First-principles data

r2SCAN + harmonic transition-state theory gives a near-interface Ge dangling bond with three Ge back-bonds at GeO$_2$/Ge(001) (0.9 Å into the Ge from interface 1, total charge 0, reaction: Ge• + HF → Ge-F + H) (remark: one path at one site in one model; a route with other bond changes is lower; may include a change elsewhere in the stack; only H's modes are counted; no tunnelling; not checked against measurements) a k$_f$,H/k$_f$,D at 125 °C of 6.5 and a k$_f$,H/k$_f$,D at 400 °C of 2.8.

r2SCAN + harmonic transition-state theory predicts that a near-interface Si dangling bond with three C back-bonds at SiO$_2$ on both polar faces of 4H-SiC, in model 3 (0.6 Å into the 4H-SiC from interface 1, the Si face, (0001), of 4H-SiC against SiO2, total charge 0, reaction: Si-H → bare Si + H in a nearby bond) (remark: one path at one site in one model; the bonds that change differ from those named; only H's modes are counted; no tunnelling; the same calculation in HSE06 missed its lab check) has a k$_f$,H/k$_f$,D at 125 °C of 1.2, a k$_f$,H/k$_f$,D at 400 °C of 1.2, a H/D KIE for the reverse step at 125 °C of 1.6 and a H/D KIE for the reverse step at 400 °C of 1.5.

r2SCAN + harmonic transition-state theory gives an O vacancy near the interface of amorphous Al$_2$O$_3$ on cubic bixbyite In$_2$O$_3$(001) (7.3 Å into the bixbyite In2O3 from interface 1, total charge +2, reaction: H in the O vacancy + H on a nearby anion → the vacancy + H2) (remark: one path at one site in one model; may include a change elsewhere in the stack; an end point may not be fully relaxed; only H's modes are counted; no tunnelling; not checked against measurements) a k$_f$,H/k$_f$,D at 125 °C of 2.5 and a k$_f$,H/k$_f$,D at 400 °C of 1.9.

r2SCAN + harmonic transition-state theory predicts that regular Ga–O bond near the interface between amorphous InGa$_3$Zn$_2$O$_8$ and amorphous Al$_2$O$_3$ on top of it (1.3 Å into the amorphous Al2O3 from interface 1, total charge 0, reaction: among the atoms of Ga-O + H2, a step that breaks H-H and forms O-H and Al-H) (remark: one path at one site in one model; a more direct path may be much lower; a higher saddle may be missing; only H's modes are counted; no tunnelling; not checked against measurements) has a k$_f$,H/k$_f$,D at 125 °C of 1.3, a k$_f$,H/k$_f$,D at 400 °C of 1.4, a H/D KIE for the reverse step at 125 °C of 1.4 and a H/D KIE for the reverse step at 400 °C of 1.3.

r2SCAN + harmonic transition-state theory gives an O vacancy near the o-Hf$_{0.5}$Zr$_{0.5}$O$_2$(100)/a-Al$_2$O$_3$ interface (0.7 Å into the amorphous Al2O3 from interface 1, total charge +1, reaction: H in the O vacancy → the vacancy + H on a nearby anion) (remark: one path at one site in one model; only H's modes are counted; no tunnelling; not checked against measurements) a k$_f$,H/k$_f$,D at 125 °C of 1.7, a k$_f$,H/k$_f$,D at 400 °C of 1.5, a H/D KIE for the reverse step at 125 °C of 3.0 and a H/D KIE for the reverse step at 400 °C of 2.0.

r2SCAN+rVV10 + harmonic transition-state theory gives an O vacancy in the interfacial region between an amorphous Al$_2$O$_3$ film and the SnO(001) substrate (1.1 Å into the amorphous Al2O3 from interface 1, total charge +1, reaction: H in the O vacancy → the vacancy + H on a nearby anion) (remark: one path at one site in one model; only H's modes are counted; no tunnelling; not checked against measurements) a k$_f$,H/k$_f$,D at 125 °C of 1.9, a k$_f$,H/k$_f$,D at 400 °C of 1.6, a H/D KIE for the reverse step at 125 °C of 4.2 and a H/D KIE for the reverse step at 400 °C of 2.5.

r2SCAN + harmonic transition-state theory gives host-network oxygen near the interface of a-InGaZnO$_4$ covered by a-SiO$_2$ (5.6 Å into the amorphous SiO2 from interface 1, total charge +1, reaction: O-H → H on another O, sought towards the channel's middle) (remark: one path at one site in one model; only H's modes are counted; no tunnelling; not checked against measurements) a k$_f$,H/k$_f$,D at 125 °C of 4.0 and a k$_f$,H/k$_f$,D at 400 °C of 2.5.

r2SCAN + harmonic transition-state theory predicts that a Si dangling bond (backed by three O) near the interface of SiO2 on Si(001) (model 2) (2.6 Å into the amorphous SiO2 from interface 1, total charge 0, reaction: Si• + H2 → Si-H + H) (remark: one path at one site in one model; the reactants have a lower arrangement; only H's modes are counted; no tunnelling; the same calculation in HSE06 missed its lab check) has a k$_f$,H/k$_f$,D at 125 °C of 4.5 and a k$_f$,H/k$_f$,D at 400 °C of 2.8.

r2SCAN + harmonic transition-state theory gives a Si dangling bond (backed by two Si and one Ge, a model of the Pb1 centre) near the interface of SiO2 on Si0.75Ge0.25(001) strained to Si (1.0 Å into the Si0.75Ge0.25 from interface 1, total charge 0, reaction: Si-H + HF → Si-F + H2) (remark: one path at one site in one model; the reactants have a lower arrangement; only H's modes are counted; no tunnelling; not checked against measurements) a k$_f$,H/k$_f$,D at 125 °C of 3.0 and a k$_f$,H/k$_f$,D at 400 °C of 2.2.

r2SCAN + harmonic transition-state theory predicts that host-network oxygen near the interface of a-In$_3$GaZn$_2$O$_8$ covered by a-HfO$_2$ (3.4 Å into the amorphous HfO2 from interface 1, total charge +1, reaction: among the atoms of O-H, a step that breaks O-H and forms Zn-O and O-H) (remark: one path at one site in one model; a more direct path may be much lower; may include a change elsewhere in the stack; only H's modes are counted; no tunnelling; not checked against measurements) has a k$_f$,H/k$_f$,D at 125 °C of 3.7, a k$_f$,H/k$_f$,D at 400 °C of 2.3, a H/D KIE for the reverse step at 125 °C of 3.9 and a H/D KIE for the reverse step at 400 °C of 2.5.

r2SCAN + harmonic transition-state theory predicts that an O vacancy near the o-Hf$_{0.5}$Zr$_{0.5}$O$_2$(100)/a-SiO$_2$ interface (5.0 Å into the amorphous SiO2 from interface 1, total charge 0, reaction: Si-Si + H2 → Si-H + H-Si) (remark: one path at one site in one model; may include a change elsewhere in the stack; only H's modes are counted; no tunnelling; not checked against measurements) has a k$_f$,H/k$_f$,D at 125 °C of 1.6, a k$_f$,H/k$_f$,D at 400 °C of 1.8, a H/D KIE for the reverse step at 125 °C of 2.6 and a H/D KIE for the reverse step at 400 °C of 1.9.

r2SCAN + harmonic transition-state theory gives a near-interface As dangling bond backed by Al, Ga and In (one each) in an Al$_2$O$_3$ on As-terminated In$_{0.5}$Ga$_{0.5}$As(001) stack (1.1 Å into the In0.5Ga0.5As from interface 1, the upper As-terminated (001) face of In0.5Ga0.5As against Al2O3, total charge -1, reaction: As-H + H in a bond of the channel → bare As + H2) (remark: one path at one site in one model; the bonds that change differ from those named; the H2 is bound to the site; only H's modes are counted, with one too many at the saddle; no tunnelling; not checked against measurements) a k$_f$,H/k$_f$,D at 125 °C of 0.7 and a k$_f$,H/k$_f$,D at 400 °C of 0.8.

r2SCAN + harmonic transition-state theory gives a near-interface Si dangling bond with three Si back-bonds at HfO$_2$/Si(001) (0.6 Å into the Si from interface 1, the upper (001) face of Si against HfO2, total charge +1, reaction: Si-H + H in a bond of the channel → bare Si + H2) (remark: one path at one site in one model; only H's modes are counted; no tunnelling; the same calculation in HSE06 missed its lab check) a k$_f$,H/k$_f$,D at 125 °C of 3.4, a k$_f$,H/k$_f$,D at 400 °C of 2.1, a H/D KIE for the reverse step at 125 °C of 4.0 and a H/D KIE for the reverse step at 400 °C of 2.7.

r2SCAN + harmonic transition-state theory gives near-interface oxygen vacancy in a-ZrO$_2$/a-SiO$_2$ (1.5 Å into the amorphous SiO2 from interface 1, total charge +1, reaction: H in the O vacancy → the vacancy + H on a nearby anion) (remark: one path at one site in one model; may include a change elsewhere in the stack; only H's modes are counted; no tunnelling; not checked against measurements) a k$_f$,H/k$_f$,D at 125 °C of 2.0, a k$_f$,H/k$_f$,D at 400 °C of 1.7, a H/D KIE for the reverse step at 125 °C of 3.9 and a H/D KIE for the reverse step at 400 °C of 2.4.

r2SCAN + harmonic transition-state theory gives a •Al≡N3 center near the Si$_3$N$_4$ interface with polar Al$_{0.25}$Ga$_{0.75}$N surfaces (0.7 Å into the Al0.25Ga0.75N from interface 1, the metal face, (0001), of Al0.25Ga0.75N against Si3N4, total charge 0, reaction: among the atoms of Al-H + HF, a step that breaks Al-H and N-H and forms H-H) (remark: one path at one site in one model; a more direct path may be much lower; only H's modes are counted; no tunnelling; not checked against measurements) a k$_f$,H/k$_f$,D at 125 °C of 3.6, a k$_f$,H/k$_f$,D at 400 °C of 2.2, a H/D KIE for the reverse step at 125 °C of 2.7 and a H/D KIE for the reverse step at 400 °C of 2.2.

r2SCAN + harmonic transition-state theory predicts that an O vacancy near the SiO$_2$/polar-Al$_{0.25}$Ga$_{0.75}$N interfaces (1.0 Å into the amorphous SiO2 from interface 1, the metal face, (0001), of Al0.25Ga0.75N against SiO2, total charge +1, reaction: H in the O vacancy → the vacancy + H on a nearby anion) (remark: one path at one site in one model; only H's modes are counted; no tunnelling; not checked against measurements) has a k$_f$,H/k$_f$,D at 125 °C of 2.0 and a k$_f$,H/k$_f$,D at 400 °C of 1.6.

r2SCAN + harmonic transition-state theory predicts that a Si dangling bond (backed by two Si and one O) near the interface of HfO2/SiO2 on Si(001) (0.5 Å into the Si from interface 4, the lower (001) face of Si against SiO2, total charge +1, reaction: Si-H + H on an anion → bare Si + H2) (remark: one path at one site in one model; the reactants have a lower arrangement; only H's modes are counted; no tunnelling; the same calculation in HSE06 missed its lab check) has a k$_f$,H/k$_f$,D at 125 °C of 5.9 and a k$_f$,H/k$_f$,D at 400 °C of 3.0.

r2SCAN + harmonic transition-state theory gives three-coordinated Si defect (2 × N, 1 × O neighbors) near the interface of Si(001) with Si$_2$N$_2$O (3.4 Å into the amorphous Si2N2O from interface 2, total charge 0, reaction: Si-H → bare Si + H on a nearby anion) (remark: one path at one site in one model; a route with other bond changes is lower; only H's modes are counted; no tunnelling; not checked against measurements) a k$_f$,H/k$_f$,D at 125 °C of 1.3, a k$_f$,H/k$_f$,D at 400 °C of 1.3, a H/D KIE for the reverse step at 125 °C of 1.7 and a H/D KIE for the reverse step at 400 °C of 1.5.

r2SCAN + harmonic transition-state theory gives near-interface oxygen vacancy in a-HfO$_2$/a-InGaZnO$_4$ (0.1 Å into the amorphous InGaZnO4 from interface 2, total charge +2, reaction: H in the O vacancy + H on a nearby anion → the vacancy + H2) (remark: one path at one site in one model; the reactants have a lower arrangement; only H's modes are counted; no tunnelling; not checked against measurements) a k$_f$,H/k$_f$,D at 125 °C of 2.2 and a k$_f$,H/k$_f$,D at 400 °C of 1.8.

r2SCAN + harmonic transition-state theory gives a silicon dangling bond back-bonded to three nitrogen atoms near the interface of Si$_3$N$_4$ on polar GaN faces (1.0 Å into the amorphous Si3N4 from interface 2, the N face, (000-1), of GaN against Si3N4, total charge 0, reaction: Si-H + NH3 → Si-NH2 + H2) (remark: one path at one site in one model; only H's modes are counted; no tunnelling; not checked against measurements) a k$_f$,H/k$_f$,D at 125 °C of 4.2, a k$_f$,H/k$_f$,D at 400 °C of 2.3, a H/D KIE for the reverse step at 125 °C of 1.8 and a H/D KIE for the reverse step at 400 °C of 1.7.

r2SCAN + harmonic transition-state theory gives a Ga dangling bond (backed by two As and one O) near the interface of Al2O3 on Ga-terminated GaAs(001) (0.5 Å into the GaAs from interface 2, the lower cation-terminated (001) face of GaAs against Al2O3, total charge +1, reaction: Ga-H + H on an anion → bare Ga + H2) (remark: one path at one site in one model; only H's modes are counted; no tunnelling; not checked against measurements) a k$_f$,H/k$_f$,D at 125 °C of 3.5, a k$_f$,H/k$_f$,D at 400 °C of 2.2, a H/D KIE for the reverse step at 125 °C of 2.0 and a H/D KIE for the reverse step at 400 °C of 2.0.

r2SCAN + harmonic transition-state theory gives a normal Si-Si bond near the interface between SiO$_2$ and Si$_{0.5}$Ge$_{0.5}$(001) strained to the Si lattice constant (1.6 Å into the Si0.5Ge0.5 from interface 1, total charge +1, reaction: Si-H-Si → Si-Si + H on a nearby anion) (remark: one path at one site in one model; only H's modes are counted; no tunnelling; not checked against measurements) a k$_f$,H/k$_f$,D at 125 °C of 2.2 and a k$_f$,H/k$_f$,D at 400 °C of 1.7.

r2SCAN + harmonic transition-state theory predicts that an N dangling bond bonded to three Ga in the Al$_2$O$_3$/Al$_{0.25}$Ga$_{0.75}$N(0001) interfacial region (1.0 Å into the Al0.25Ga0.75N from interface 2, the N face, (000-1), of Al0.25Ga0.75N against Al2O3, total charge +1, reaction: among the atoms of N-H + H on an anion, a step that breaks N-H and O-H and forms N-H and O-H) (remark: one path at one site in one model; a more direct path may be much lower; a higher saddle may be missing; only H's modes are counted; no tunnelling; not checked against measurements) has a k$_f$,H/k$_f$,D at 125 °C of 1.6, a k$_f$,H/k$_f$,D at 400 °C of 1.5, a H/D KIE for the reverse step at 125 °C of 1.6 and a H/D KIE for the reverse step at 400 °C of 1.5.

r2SCAN + harmonic transition-state theory predicts that a Ge DB (Ge_2Si back-bonded) near SiO$_2$/relaxed Si$_{0.25}$Ge$_{0.75}$(001) (0.5 Å into the Si0.25Ge0.75 from interface 2, total charge 0, reaction: Ge• + H2O → Ge-OH + H) (remark: one path at one site in one model; the released atom ends up bonded, not free; only H's modes are counted; no tunnelling; not checked against measurements) has a k$_f$,H/k$_f$,D at 125 °C of 6.1, a k$_f$,H/k$_f$,D at 400 °C of 3.0, a H/D KIE for the reverse step at 125 °C of 2.6 and a H/D KIE for the reverse step at 400 °C of 1.9.

r2SCAN + harmonic transition-state theory gives an O vacancy near the interface of amorphous HfO2 on amorphous InGa3Zn2O8 (1.7 Å into the amorphous InGa3Zn2O8 from interface 2, total charge +1, reaction: H in the O vacancy → the vacancy + H on a nearby anion) (remark: one path at one site in one model; only H's modes are counted; no tunnelling; not checked against measurements) a k$_f$,H/k$_f$,D at 125 °C of 1.7, a k$_f$,H/k$_f$,D at 400 °C of 1.5, a H/D KIE for the reverse step at 125 °C of 4.7 and a H/D KIE for the reverse step at 400 °C of 2.5.

r2SCAN + harmonic transition-state theory predicts that near-interface oxygen vacancy in a-HfO$_2$/a-InGaZn$_4$O$_7$ (5.4 Å into the amorphous HfO2 from interface 1, total charge +2, reaction: H in the O vacancy + H on a nearby anion → the vacancy + H2) (remark: one path at one site in one model; only H's modes are counted, with one too many at the saddle; no tunnelling; not checked against measurements) has a k$_f$,H/k$_f$,D at 125 °C of 2.1, a k$_f$,H/k$_f$,D at 400 °C of 1.5, a H/D KIE for the reverse step at 125 °C of 1.7 and a H/D KIE for the reverse step at 400 °C of 1.4.

r2SCAN + harmonic transition-state theory predicts that an O vacancy near the SiO$_2$/polar-GaN interfaces (1.2 Å into the amorphous SiO2 from interface 1, the Ga face, (0001), of GaN against SiO2, total charge +1, reaction: H in the O vacancy → the vacancy + H on a nearby anion) (remark: one path at one site in one model; only H's modes are counted; no tunnelling; not checked against measurements) has a k$_f$,H/k$_f$,D at 125 °C of 2.0 and a k$_f$,H/k$_f$,D at 400 °C of 1.6.

r2SCAN+rVV10 + harmonic transition-state theory gives a regular Hf-O bond near the interface of amorphous HfO2 on monolayer WSe2 (2.4 Å into the amorphous HfO2 from interface 1, total charge 0, reaction: Hf-O + H2O → Hf-OH + H-O) (remark: one path at one site in one model; only H's modes are counted, with one too many at the saddle; no tunnelling; not checked against measurements) a k$_f$,H/k$_f$,D at 125 °C of 2.0 and a k$_f$,H/k$_f$,D at 400 °C of 1.5.

r2SCAN + harmonic transition-state theory gives host-network oxygen near the interface of a-In$_2$O$_3$ covered by a-HfO$_2$ (3.0 Å into the amorphous HfO2 from interface 2, total charge +1, reaction: O-H → H on another O, sought towards the channel's middle) (remark: one path at one site in one model; only H's modes are counted; no tunnelling; not checked against measurements) a k$_f$,H/k$_f$,D at 125 °C of 3.9, a k$_f$,H/k$_f$,D at 400 °C of 2.4, a H/D KIE for the reverse step at 125 °C of 3.7 and a H/D KIE for the reverse step at 400 °C of 2.4.

r2SCAN + harmonic transition-state theory gives host-network oxygen near the interface of a-InGaZnO$_4$ covered by a-Al$_2$O$_3$ (6.4 Å into the amorphous InGaZnO4 from interface 1, total charge +1, reaction: among the atoms of O-H, a step that breaks In-O, Zn-O and O-H and forms Zn-O and O-H) (remark: one path at one site in one model; a more direct path may be much lower; only H's modes are counted, with one too many at the saddle; no tunnelling; not checked against measurements) a k$_f$,H/k$_f$,D at 125 °C of 1.7, a k$_f$,H/k$_f$,D at 400 °C of 1.4, a H/D KIE for the reverse step at 125 °C of 1.7 and a H/D KIE for the reverse step at 400 °C of 1.3.

r2SCAN + harmonic transition-state theory predicts that a Si dangling bond (backed by three Si, a model of the Pb1 centre) near the interface of (001) silicon with a Si$_4$O$_5$N$_2$ overlayer (1.0 Å into the Si from interface 2, total charge -1, reaction: Si-H → bare Si + H in a nearby bond) (remark: one path at one site in one model; a carrier stays in the bands, so the reacting atoms have another charge; only H's modes are counted, with one too many at the saddle; no tunnelling; the same calculation in HSE06 missed its lab check) has a k$_f$,H/k$_f$,D at 125 °C of 1.4 and a k$_f$,H/k$_f$,D at 400 °C of 1.2.

r2SCAN + harmonic transition-state theory predicts that near-interface oxygen vacancy in a-Al$_2$O$_3$/a-SiO$_2$ (1.2 Å into the amorphous Al2O3 from interface 1, total charge 0, reaction: the O vacancy + H2 → 2 H on its cations) (remark: one path at one site in one model; only H's modes are counted; no tunnelling; not checked against measurements) has a k$_f$,H/k$_f$,D at 125 °C of 2.6, a k$_f$,H/k$_f$,D at 400 °C of 2.1, a H/D KIE for the reverse step at 125 °C of 1.8 and a H/D KIE for the reverse step at 400 °C of 1.5.